Q: What does LDA give for ordered CrSe0.5Te0.5 [P4mm, No. 99]?
A: The average DOS within approximately ±0.2 eV of the Fermi level is 0.932 states/eV per atom, the Fermi velocity averaged over the Fermi surface is 2.060 10⁵ m/s, the spin polarization near E_F is 41.03 % and the max. atomic spin moment m_s is 0.292 μB.

Q: What does GGA-PBE give for A15 SnV3?
A: The average DOS within approximately ±0.2 eV of the Fermi level is 1.486 states/eV per atom.

Task: estimate the GGA-PBE result for NiSi4TiZr2 [Pm, No. 6].
Answer: average DOS within approximately ±0.2 eV of the Fermi level 0.507 states/eV per atom

Task: estimate the LDA result for Ca2GaSb [Amm2, No. 38].
Answer: average DOS within approximately ±0.2 eV of the Fermi level 0.649 states/eV per atom and Fermi velocity averaged over the Fermi surface 3.489 10⁵ m/s

Q: What does GGA-PBE give for rutile NbO2 [P42/mnm]?
A: The average DOS within approximately ±0.2 eV of the Fermi level is 0.523 states/eV per atom.

Task: estimate the GGA-PBEsol result for Al5NiRh2 [Pmm2, No. 25].
Answer: average DOS within approximately ±0.2 eV of the Fermi level 0.394 states/eV per atom

Q: What does r²SCAN give for ordered NiSi0.5Ge0.5 [P4/mmm, No. 123]?
A: The average DOS within approximately ±0.2 eV of the Fermi level is 0.442 states/eV per atom.

Task: estimate the MS2 result for Ge3Ni3PtSi [Pm, No. 6] ((001) biaxial strain, ε = +0.8%).
Answer: average DOS within approximately ±0.2 eV of the Fermi level 0.289 states/eV per atom

Task: estimate the LDA result for ordered Sn0.25Ge0.75 [P3m1, No. 156] ((11-20) plane strained biaxially by +1.5%, remaining dimensions unchanged).
Answer: average DOS within approximately ±0.2 eV of the Fermi level 0.098 states/eV per atom, elastic strain energy 4.887 meV/atom and average in-plane stress (tensile positive) 2.180 GPa

Q: What does GGA-PBEsol give for ordered Sn0.5Si0.125Ge0.375 [P3m1, No. 156] ((0001) biaxial strain, ε = +3%)?
A: The average DOS within approximately ±0.2 eV of the Fermi level is 0.105 states/eV per atom, the elastic strain energy is 15.58 meV/atom and the average in-plane stress (tensile positive) is 2.990 GPa.

Task: estimate the r2SCAN+D3(BJ) result for CuO2Sn [P4mm, No. 99].
Answer: average DOS within approximately ±0.2 eV of the Fermi level 0.407 states/eV per atom and Fermi velocity averaged over the Fermi surface 3.597 10⁵ m/s

Q: What does revPBE give for IrPtSi2 [P21/m, No. 11]?
A: The average DOS within approximately ±0.2 eV of the Fermi level is 0.138 states/eV per atom.

Task: estimate the r2SCAN+rVV10 result for Pb2GeSi5 [Cm] (-1% uniaxial strain along [010]).
Answer: average DOS within approximately ±0.2 eV of the Fermi level 0.071 states/eV per atom

Q: What does revPBE give for B2Fe2MnNi [Fmm2, No. 42]?
A: The average DOS within approximately ±0.2 eV of the Fermi level is 0.597 states/eV per atom, the spin polarization near E_F is 7.85 % and the max. atomic spin moment m_s is 2.329 μB.

Q: What does r²SCAN give for O4TiW [Cmmm, No. 65]?
A: The average DOS within approximately ±0.2 eV of the Fermi level is 0.617 states/eV per atom.

Q: What does GGA-PBEsol give for rutile O2V ((110) biaxial strain, ε = +0.75%)?
A: The average DOS within approximately ±0.2 eV of the Fermi level is 0.512 states/eV per atom, the spin polarization near E_F is 88.30 %, the max. atomic spin moment m_s is 1.038 μB, the elastic strain energy is 1.822 meV/atom and the average in-plane stress (tensile positive) is 4.477 GPa.

Q: What does GGA-PBE give for Gd2In [P63/mmc] (remark: doubtful)?
A: The average DOS within approximately ±0.2 eV of the Fermi level is 0.979 states/eV per atom and the spin polarization near E_F is 40.04 %.

Q: What does SCAN give for Cd2La [P6/mmm, No. 191]?
A: The average DOS within approximately ±0.2 eV of the Fermi level is 0.719 states/eV per atom and the Fermi velocity averaged over the Fermi surface is 5.191 10⁵ m/s.

Task: estimate the LDA result for AgCuGePd [F-43m, No. 216].
Answer: average DOS within approximately ±0.2 eV of the Fermi level 0.365 states/eV per atom and Fermi velocity averaged over the Fermi surface 7.719 10⁵ m/s

Task: estimate the r2SCAN+rVV10 result for PbSiTi2 [P-6m2, No. 187] ((0001) biaxial strain, ε = -1%).
Answer: average DOS within approximately ±0.2 eV of the Fermi level 0.608 states/eV per atom

Task: estimate the AM05 result for KNi2Se2 [I4/mmm, No. 139] ((001) plane strained biaxially by +2%, remaining dimensions unchanged).
Answer: average DOS within approximately ±0.2 eV of the Fermi level 1.152 states/eV per atom, elastic strain energy 5.054 meV/atom and average in-plane stress (tensile positive) 1.898 GPa

Q: What does r²SCAN give for a 2D sheet of ReSSe?
A: The average DOS within approximately ±0.2 eV of the Fermi level is 0.689 states/eV per atom.

Task: estimate the r²SCAN result for Au3Cu3Sn2 [Amm2, No. 38] (applied [001]–[100] shear of +2.25%).
Answer: average DOS within approximately ±0.2 eV of the Fermi level 0.244 states/eV per atom

Q: What does GGA-PBEsol give for NbOTe [Pmn21] (at 20 GPa)?
A: The average DOS within approximately ±0.2 eV of the Fermi level is 0.529 states/eV per atom.